Calculated properties

crystal	space group	case	method	remark	step dipole moment per period (positive if it lowers the work function) [D]
NTi	Fm-3m	[11-2]-oriented open step on the titanium-terminated (111) face, (243) vicinal, unreconstructed one-layer step, 8.9 Å wide terraces, PBEsol lowest-energy edge termination at midpoint chemical potentials, least-coordinated Ti having 3 neighbours, Δn(N) = +1 per period vs. bulk and terraces	RPBE on rescaled PBEsol geometries	such dipoles came out smaller than the few measured ones	0.890